{"compound": "La14InSn", "space_group": "P4/mmm", "system": "neutral lanthanum monovacancy (site 1 of 5), 32-atom supercell, referenced to the pure elements", "method": "r2SCAN", "defect formation energy [eV]": 1.40}
{"compound": "SnPtS3Se", "space_group": "Cm", "system": "neutral sulfur-on-selenium antisite, 36-atom supercell, referenced to the pure elements", "method": "r2SCAN+D3(BJ)", "defect formation energy [eV]": -0.28}
{"compound": "Ag2SnSe3", "space_group": "Fdd2", "system": "neutral selenium monovacancy (site 1 of 3), 24-atom supercell, referenced to the pure elements", "method": "PBEsol", "defect formation energy [eV]": 1.45}
{"compound": "SrGe2", "space_group": "Pnma", "system": "neutral germanium monovacancy (site 1 of 3), 24-atom simulation cell, Ge-rich chemical potentials", "method": "r2SCAN", "remark": "doubtful: the cells may be in different spin or electronic states, so their differences needn't come from the stated change", "defect formation energy [eV]": 1.45}
{"compound": "Na2Te3Mo3O16", "space_group": "C2", "system": "neutral sodium self-interstitial, 24-atom supercell, referenced to the pure elements", "method": "r2SCAN", "remark": "doubtful: the cell isn't fully relaxed", "defect formation energy [eV]": -0.71}
{"compound": "Mg8LaZn4", "space_group": "I4/mmm", "system": "neutral magnesium monovacancy (12-fold site), 52-atom supercell, referenced to the pure elements", "method": "MACE-MPA-0 (machine-learned potential)", "defect formation energy [eV]": 0.90}
{"compound": "ordered Ge0.75Si0.25", "space_group": "P3", "system": "neutral silicon monovacancy (site 3 of 3), 72-atom simulation cell, Ge-rich chemical potentials", "method": "PBEsol", "remark": "doubtful", "defect formation energy [eV]": 1.94}
{"compound": "Zr8Ge2C3N3", "space_group": "P-3m1", "system": "neutral C-on-N antisite (site 1 of 2), 48-atom cell, from the pure elements", "method": "r2SCAN", "defect formation energy [eV]": 1.37}
{"compound": "ordered Ta0.5Nb0.5Mo2P3", "space_group": "P-6m2", "system": "neutral molybdenum monovacancy (site 1 of 2), 48-atom supercell, referenced to the pure elements", "method": "r2SCAN", "remark": "doubtful", "defect formation energy [eV]": 2.77}
{"compound": "PtSeTe", "space_group": "P3m1", "system": "neutral tellurium monovacancy (site 1 of 5), 45-atom supercell, referenced to the pure elements", "method": "optPBE-vdW", "remark": "doubtful: it includes the strain energy of another functional's geometry", "defect formation energy [eV]": 1.33}
{"compound": "IrCo3Ag3Cu", "space_group": "P-4m2", "system": "neutral silver-on-iridium antisite, 32-atom supercell, referenced to the pure elements", "method": "PET-OMat-S (machine-learned potential)", "defect formation energy [eV]": -0.66}
{"compound": "CeCo3B2", "space_group": "P6/mmm", "system": "neutral cobalt-on-boron antisite, 36-atom supercell, referenced to the pure elements", "method": "r2SCAN", "defect formation energy [eV]": 2.39}
{"compound": "Ru6Pt", "space_group": "C2/m", "system": "neutral platinum monovacancy, 35-atom simulation cell, Ru-rich chemical potentials", "method": "HSE06", "remark": "doubtful: it includes the strain energy of another functional's geometry", "defect formation energy [eV]": 3.71}
{"compound": "RhPtGe", "space_group": "F-43m", "system": "neutral Pt-on-Rh antisite, 24-atom cell, from the pure elements", "method": "r2SCAN", "defect formation energy [eV]": 0.08}
{"compound": "Mg5LaY2", "space_group": "I4/mmm", "system": "neutral interstitial boron, 40-atom supercell, referenced to the pure elements", "method": "HSE06", "remark": "doubtful: it includes the strain energy of another functional's geometry", "defect formation energy [eV]": 0.29}
{"compound": "Hf3Zr3CoSb2", "space_group": "P-62m", "system": "neutral zirconium monovacancy, 27-atom supercell, referenced to the pure elements", "method": "r2SCAN", "defect formation energy [eV]": 3.02}
{"compound": "TaWC", "space_group": "P-3m1", "system": "neutral carbon monovacancy (next to 6 W), 48-atom supercell, referenced to the pure elements", "method": "r2SCAN", "defect formation energy [eV]": 0.47}
{"compound": "MgY2S3", "space_group": "P-3m1", "system": "neutral sulfur monovacancy (next to 3 Mg and 3 Y), 24-atom supercell, referenced to the pure elements", "method": "PBEsol", "defect formation energy [eV]": 4.18}
{"compound": "TaPtSe2Te2", "space_group": "P-3m1", "system": "neutral Se vacancy, 24-atom cell, from the pure elements", "method": "LAK", "remark": "doubtful: it includes the strain energy of another functional's geometry", "defect formation energy [eV]": 1.35}
{"compound": "AlB2-type UB2", "system": "neutral interstitial oxygen, 36-atom simulation cell, U-rich chemical potentials", "method": "r2SCAN+D4", "remark": "doubtful: it includes the strain energy of another functional's geometry", "defect formation energy [eV]": -0.50}
{"compound": "ordered Hf0.5Ti0.5NiCuGa", "space_group": "P-4m2", "system": "neutral hafnium monovacancy, 32-atom supercell, referenced to the pure elements", "method": "SG4", "remark": "doubtful: it includes the strain energy of another functional's geometry", "defect formation energy [eV]": 1.18}
{"compound": "MgBeCd2Te4", "space_group": "Cm", "system": "neutral Be vacancy, 48-atom cell, from the pure elements", "method": "PBEsol", "remark": "doubtful: it relaxed to a cell whose proportions differ from the given one's by over 8%", "defect formation energy [eV]": 1.82}
{"compound": "Mo2Al", "space_group": "P-3m1", "system": "neutral aluminum monovacancy, 27-atom simulation cell, Al-rich chemical potentials", "method": "PET-OMat-S (machine-learned potential)", "defect formation energy [eV]": 2.70}
{"compound": "In4Ga3As7", "space_group": "P1", "system": "neutral indium monovacancy (site 3 of 4), 28-atom supercell, referenced to the pure elements", "method": "PBEsol", "defect formation energy [eV]": 3.00}
{"compound": "MgZn2S2Se", "space_group": "Cm", "system": "neutral zinc monovacancy (next to 2 S and 2 Se), 36-atom supercell, referenced to the pure elements", "method": "PBEsol", "remark": "doubtful", "defect formation energy [eV]": 4.01}
{"compound": "Pb7Se3Te4", "space_group": "P1", "system": "neutral Te vacancy (site 3 of 4), 42-atom cell, from the pure elements", "method": "PBEsol", "remark": "doubtful: it relaxed to a cell whose proportions differ from the given one's by over 8%", "defect formation energy [eV]": 2.09}
{"compound": "AgNiSO4F", "space_group": "P-1", "system": "neutral fluorine monovacancy, 32-atom supercell, referenced to the pure elements", "method": "AM05", "remark": "doubtful: it includes the strain energy of another functional's geometry", "defect formation energy [eV]": 3.83}
{"compound": "Hf3S3Se2Te", "space_group": "P3m1", "system": "neutral hafnium monovacancy (next to 3 S), 36-atom supercell, referenced to the pure elements", "method": "LDA", "remark": "doubtful: it includes the strain energy of another functional's geometry", "defect formation energy [eV]": 4.74}
{"compound": "Ba3NiN2O", "space_group": "P4/mmm", "system": "neutral barium monovacancy (6-fold site), 28-atom supercell, referenced to the pure elements", "method": "HSE06", "remark": "doubtful: it includes the strain energy of another functional's geometry", "defect formation energy [eV]": 4.75}
{"compound": "Zr4AuSnC2", "space_group": "P-6m2", "system": "neutral carbon monovacancy, 32-atom supercell, referenced to the pure elements", "method": "HSE06", "remark": "doubtful: it includes the strain energy of another functional's geometry", "defect formation energy [eV]": 2.80}
{"compound": "PdAu2Ag5", "space_group": "Pbam", "system": "neutral palladium-on-gold antisite, 32-atom supercell, referenced to the pure elements", "method": "PBEsol", "defect formation energy [eV]": 0.02}
{"compound": "LaCuGa", "space_group": "P31m", "system": "neutral gallium monovacancy, 27-atom supercell, referenced to the pure elements", "method": "r2SCAN+SOC", "remark": "doubtful: it includes the strain energy of another functional's geometry", "defect formation energy [eV]": 1.98}